With r²SCAN+U, we obtain for Na2BaNp2O7 (space group I4/mmm, #139) a magnetic moment of 0.00 μB per atom.
With DFT-r2SCAN, we obtain for Na2W4O13 (space group C2/m, #12) an electron density of states mass of 2.2 m_e, an effective density of conduction states at 300 K of 8.1e+19 per cm³, a distance to the next conduction band of 0.83 eV, a hole mass of 3.6 m_e, a hole density of states mass of 8.0 m_e and an effective density of valence states at 300 K of 5.7e+20 per cm³.
Calculations on BiIn2GaS6 (space group P21/m, #11) with r²SCAN+rVV10 yield an electrons per atom (filled shells, Ga 4s) of 1.0, a band centre from the valence band top (filled shells, Ga 4s) of -7.08 eV, an electrons per atom (filled shells, Ga 4p) of 1.6, an electrons per atom (filled shells, S 3p) of 4.6 and a band centre from the valence band top (filled shells, S 3p) of -2.07 eV.
Calculations on Sr2InTaO6 (space group C2/m, #12) with DFT-r2SCAN yield an elastic constant (C11) of 277 GPa, an elastic constant (C12) of 91.5 GPa, an elastic constant (C13) of 118 GPa, an elastic constant (C22) of 270 GPa, an elastic constant (C23) of 111 GPa and an elastic constant (C33) of 279 GPa.
Calculations on Ba5InSe6 (space group C2/m, #12) with r²SCAN+rVV10 yield a field gradient Vzz (In) of -0.045 ×10²¹ V/m², a field gradient's asymmetry (In) of 0.10, a quadrupole coupling size (In) of 0.841 MHz and a highest NQR line (In) of 0.140 MHz.
Calculations on LaAuO3 (space group Pbcm, #57) with r²SCAN + spin-orbit coupling yield a r2SCAN gap with the coupling of 2.19 eV.
With r²SCAN+rVV10, we obtain for La2Os2Cl (space group P63/mmc, #194) a reflectance (450 nm) of 36 %, a reflectance (550 nm) of 38 %, a reflectance (633 nm) of 39 % and a reflectance (650 nm) of 39 %.
With r²SCAN+U+rVV10, we obtain for Tl2CuBrCl3 (space group Cmmm, #65) a field gradient Vzz (Br) of -5.19 ×10²¹ V/m², a field gradient's asymmetry (Br) of 0.34, a quadrupole coupling size (Br) of 38.7 MHz and a highest NQR line (Br) of 19.7 MHz.
With DFT-r2SCAN, we obtain for DyCdGa (space group P-62m, #189) an elastic constant (C11) of 144 GPa, an elastic constant (C12) of 37.8 GPa, an elastic constant (C13) of 48.7 GPa, an elastic constant (C33) of 131 GPa and an elastic constant (C44) of 66.1 GPa.
Calculations on K4PdP2S8 (space group P-1) with r²SCAN + spin-orbit coupling yield a valence spin splitting of 0.00 meV, a valence spin splitting coefficient α of 0.00 eV Å, a conduction spin splitting of 0.00 meV and a conduction spin splitting coefficient α of 0.00 eV Å.
With r²SCAN+U, we obtain for YCrW2O8 (space group P2/c, #13) an elastic constant (C44) of 85.3 GPa, an elastic constant (C55) of 92.8 GPa, an elastic constant (C66) of 67.5 GPa, an elastic constant (C15) of -16.8 GPa, an elastic constant (C25) of 25.0 GPa and an elastic constant (C35) of -18.7 GPa.
Calculations on InPuSnBr6 (space group P-31c) with r²SCAN+rVV10 shifted to the HSE06 gap yield a refractive index at long wavelengths of 2.02, an electronic permittivity of 4.07, a refractive index at 589 nm of 2.10, a birefringence at long wavelengths of 0.051, a birefringence at 589 nm of 0.056 and an onset of direct absorption at 1 per μm of 2.64 eV.
Calculations on Hf6GaSn (space group Pm-3, #200) with DFT-r2SCAN (remark: metallic, and in good metals electrons carry most of the heat) yield a bulk over shear modulus of 1.93, a longitudinal sound speed of 3.95 km/s, a transverse sound speed of 2.19 km/s, a mean sound speed of 2.44 km/s, a Debye temperature of 264 K and a minimum lattice thermal conductivity of 0.61 W/(m K).
Calculations on NiPt (space group Pmc21, #26) with DFT-r2SCAN yield an electrons per atom (filled shells, Ni 3d) of 8.7, a band centre from the Fermi level (filled shells, Ni 3d) of -2.17 eV, an electrons per atom (filled shells, Pt 5d) of 9.0 and a band centre from the Fermi level (filled shells, Pt 5d) of -3.66 eV.
Calculations on Na4Rh3TcS8 (space group R-3m, #166) with DFT-r2SCAN yield a magnetic moment of 0.00 μB per atom.
Calculations on Pt2CuAu (space group R-3m, #166) with DFT-HSE06 yield a calculated band gap of 0.00 eV.
Calculations on SrCoAsO6 (space group P312, #149) with r²SCAN+U yield a bulk modulus of 116 GPa.
Calculations on C10H40Mn2N10S6Sn2 (space group P-1) with r²SCAN+rVV10 shifted to the HSE06 gap yield an onset of direct absorption at 1 per μm of 3.22 eV, a calculated onset above band gap of 0.02 eV, an onset of direct absorption at 10 per μm of 4.89 eV, a direct absorption at 589 nm of 0.00 per μm and an efficiency of an ideal solar cell 0.5 μm thick by direct absorption of 1.5 %.
With DFT-r2SCAN, we obtain for Y2Ir2Ga (space group C2/c, #15) a field gradient Vzz (Y) of 8.26 ×10²¹ V/m², a field gradient's asymmetry (Y) of 0.80, a field gradient Vzz (Ga) of -8.41 ×10²¹ V/m², a field gradient's asymmetry (Ga) of 0.22, a quadrupole coupling size (Ga) of 34.8 MHz and a highest NQR line (Ga) of 17.5 MHz.
Calculations on Hf4Ni2SbAs (space group Pm, #6) with DFT-r2SCAN yield a field gradient Vzz (Sb) of 2.14 ×10²¹ V/m², a field gradient's asymmetry (Sb) of 0.07, a quadrupole coupling size (Sb) of 28.1 MHz, a highest NQR line (Sb) of 8.42 MHz, a field gradient Vzz (As) of 2.26 ×10²¹ V/m² and a field gradient's asymmetry (As) of 0.84.
Calculations on C2H7O2N3 (space group P-1, #2) with r²SCAN+rVV10 yield a bulk modulus of 26 GPa.
With r²SCAN+U, we obtain for Rb2CaEuSb2 (space group P-4m2, #115) a mean spins with what they induce (Eu) of 6.97 μB.
With DFT-r2SCAN, we obtain for LaO(O2) (space group Cmcm) a gap slope with pressure of 1.6 meV/GPa, a calculated gap slope with log volume of -0.15 eV, a calculated least direct gap slope with log volume of -0.66 eV, a log moment slope with log volume of 0.20 and a hydrostatic bulk modulus of 92.9 GPa.
Calculations on CrFeRh14 (space group P4/mmm) with DFT-r2SCAN yield a mean Bader basin volume (Cr) of 9.6 Å³, a mean Bader basin volume (Fe) of 9.9 Å³ and a mean Bader basin volume (Rh) of 14.2 Å³.